{"formula": "RuAl", "sg": "Pm-3m, cubic", "case": "free-standing (111) nanofilm (thickness 3.01 nm), 35 atomic layers, both faces Al-terminated, 300 K, current along [1-21]", "xc": "PBEsol on rescaled r2SCAN geometries", "remark": "not checked against measurements", "ballistic conductance per unit width for a Fermi level shift of -0.2 eV [G₀/nm]": 39.0, "ballistic conductance per unit width for a Fermi level shift of -0.1 eV [G₀/nm]": 35.6, "ballistic conductance per unit width for a Fermi level shift of +0.1 eV [G₀/nm]": 32.4, "ballistic conductance per unit width for a Fermi level shift of +0.2 eV [G₀/nm]": 27.9}
{"formula": "Os", "sg": "P63/mmc", "case": "free-standing 0.71 nm thick (10-10) film, 6 atomic layers, both faces Os-terminated and cut 0.79 Å above the next layer, 300 K, current along [0001]", "xc": "PBEsol on rescaled r2SCAN geometries", "remark": "not checked against measurements; functionals differ widely on its moments", "ballistic-limit G/W [G₀/nm]": 13.4, "ballistic conductance per unit cross-sectional area [×10¹⁵ S/m²]": 1.47, "per-area ballistic conductance ratio (G/A)/(G/A)_bulk": 1.01, "σ/σ_bulk in the constant relaxation time approximation with τ = τ_bulk": 0.492}
{"formula": "Ir", "sg": "Fm-3m, cubic", "case": "free-standing (111) nanofilm (thickness 2.22 nm), 10 atomic layers, 300 K, current along [1-21]", "xc": "PBEsol on rescaled r2SCAN geometries", "remark": "not checked against measurements", "ballistic conductance per unit width for a Fermi level shift of -0.2 eV [G₀/nm]": 48.7, "ballistic conductance per unit width for a Fermi level shift of -0.1 eV [G₀/nm]": 48.4, "ballistic conductance per unit width for a Fermi level shift of +0.1 eV [G₀/nm]": 49.6, "ballistic conductance per unit width for a Fermi level shift of +0.2 eV [G₀/nm]": 46.4}
{"formula": "Rh", "sg": "Fm-3m, cubic", "case": "free-standing (100) nanofilm (thickness 1.71 nm), 9 atomic layers, 300 K, current along [001]", "xc": "PBEsol on rescaled r2SCAN geometries", "remark": "not checked against measurements", "ballistic-limit G/W [G₀/nm]": 41.1, "ballistic conductance per unit cross-sectional area [×10¹⁵ S/m²]": 1.87, "per-area ballistic conductance ratio (G/A)/(G/A)_bulk": 0.783, "σ/σ_bulk in the constant relaxation time approximation with τ = τ_bulk": 0.600}
{"formula": "Co", "sg": "Fm-3m, cubic", "case": "free-standing (100) nanofilm (thickness 0.52 nm), 3 atomic layers, 300 K, current along [001]", "xc": "RPBE on rescaled PBEsol geometries", "remark": "not checked against measurements", "ballistic-limit G/W [G₀/nm]": 10.7, "ballistic conductance per unit cross-sectional area [×10¹⁵ S/m²]": 1.56, "per-area ballistic conductance ratio (G/A)/(G/A)_bulk": 0.950, "σ/σ_bulk in the constant relaxation time approximation with τ = τ_bulk": 1.10, "relative contribution of the majority spin channel to the total ballistic conductance [%]": 36}
{"formula": "TaN", "sg": "P-6m2, hexagonal", "case": "free-standing (11-20) nanofilm (thickness 0.73 nm), 5 atomic layers, 300 K, current along [0001]", "xc": "PBEsol on rescaled r2SCAN geometries", "remark": "not checked against measurements; functionals differ widely on its moments", "ballistic-limit G/W [G₀/nm]": 5.71, "ballistic conductance per unit cross-sectional area [×10¹⁵ S/m²]": 0.605, "per-area ballistic conductance ratio (G/A)/(G/A)_bulk": 18.9, "σ/σ_bulk in the constant relaxation time approximation with τ = τ_bulk": 18.5, "ballistic conductance fraction max(G↑, G↓)/(G↑ + G↓) [%]": 50}
{"formula": "MoSi2", "sg": "I4/mmm", "case": "free-standing 1.81 nm thick (110) film, 8 atomic layers, with 5.6 H atoms/nm² adsorbed in an ordered layer on the top face, 300 K, current along [1-10]", "xc": "r²SCAN", "remark": "not checked against measurements", "ballistic-limit G/W [G₀/nm]": 5.13, "ballistic conductance per unit cross-sectional area [×10¹⁵ S/m²]": 0.219, "per-area ballistic conductance ratio (G/A)/(G/A)_bulk": 1.95, "σ/σ_bulk in the constant relaxation time approximation with τ = τ_bulk": 1.67, "ballistic conductance ratio G/G_clean (same crystallographic direction)": 0.829}
{"formula": "CoSi2", "sg": "Fm-3m, cubic", "case": "free-standing (111) nanofilm (thickness 0.92 nm), 9 atomic layers, both faces Si-terminated and cut 0.77 Å above the next Co layer, 300 K, current along [1-21]", "xc": "r²SCAN", "remark": "not checked against measurements", "ballistic conductance per unit width for a Fermi level shift of -0.2 eV [G₀/nm]": 12.7, "ballistic conductance per unit width for a Fermi level shift of -0.1 eV [G₀/nm]": 12.7, "ballistic conductance per unit width for a Fermi level shift of +0.1 eV [G₀/nm]": 9.95, "ballistic conductance per unit width for a Fermi level shift of +0.2 eV [G₀/nm]": 8.07}
{"formula": "Ru", "sg": "P6_3/mmc, hexagonal", "case": "free-standing (10-10) nanofilm (thickness 0.7 nm), 6 atomic layers, both faces Ru-terminated and cut 0.78 Å above the next layer, with 8.7 O atoms/nm² adsorbed in an ordered layer on the top face, 300 K, current along [0001]", "xc": "PBEsol on rescaled r2SCAN geometries", "remark": "not checked against measurements; functionals differ widely on its moments", "ballistic-limit G/W [G₀/nm]": 7.13, "ballistic conductance per unit cross-sectional area [×10¹⁵ S/m²]": 0.790, "per-area ballistic conductance ratio (G/A)/(G/A)_bulk": 0.466, "σ/σ_bulk in the constant relaxation time approximation with τ = τ_bulk": 0.149, "relative contribution of the majority spin channel to the total ballistic conductance [%]": 55, "ballistic conductance ratio G/G_clean (same crystallographic direction)": 0.548}
{"formula": "CuAl2", "sg": "I4/mcm, tetragonal", "case": "free-standing (110) nanofilm (thickness 0.99 nm), 9 atomic layers, both faces Al-terminated and cut 1.35 Å above the next Al layer, with 4.9 F atoms/nm² adsorbed in an ordered layer on the top face, 300 K, current along [001]", "xc": "RPBE on rescaled r2SCAN geometries", "remark": "not checked against measurements", "ballistic-limit G/W [G₀/nm]": 7.33, "ballistic conductance per unit cross-sectional area [×10¹⁵ S/m²]": 0.563, "per-area ballistic conductance ratio (G/A)/(G/A)_bulk": 0.499, "σ/σ_bulk in the constant relaxation time approximation with τ = τ_bulk": 0.281, "ballistic conductance ratio G/G_clean (same crystallographic direction)": 0.625}
{"formula": "IrAl", "sg": "Pm-3m, cubic", "case": "free-standing (111) nanofilm (thickness 1.82 nm), 21 atomic layers, both faces Al-terminated, 300 K, current along [10-1]", "xc": "RPBE on rescaled r2SCAN geometries", "remark": "not checked against measurements", "ballistic conductance per unit width for a Fermi level shift of -0.2 eV [G₀/nm]": 11.7, "ballistic conductance per unit width for a Fermi level shift of -0.1 eV [G₀/nm]": 9.83, "ballistic conductance per unit width for a Fermi level shift of +0.1 eV [G₀/nm]": 7.49, "ballistic conductance per unit width for a Fermi level shift of +0.2 eV [G₀/nm]": 6.57}
{"formula": "CoSi", "sg": "P213", "case": "free-standing 0.66 nm thick (100) film, 12 atomic layers, both faces Co/Si-terminated and cut 0.87 Å above the next Co/Si layer, with 5.2 F atoms/nm² adsorbed in an ordered layer on the top face, 300 K, current along the less conductive in-plane <100> axis", "xc": "RPBE on rescaled r2SCAN geometries", "remark": "not checked against measurements; functionals differ widely on its moments", "ballistic conductance per unit width for a Fermi level shift of -0.2 eV [G₀/nm]": 2.23, "ballistic conductance per unit width for a Fermi level shift of -0.1 eV [G₀/nm]": 1.70, "ballistic conductance per unit width for a Fermi level shift of +0.1 eV [G₀/nm]": 2.62, "ballistic conductance per unit width for a Fermi level shift of +0.2 eV [G₀/nm]": 2.99}